When Ag8Al (space group C2/m) is calculated with PET-OMat-S (machine-learned potential), the E_f is -0.04 eV atom⁻¹.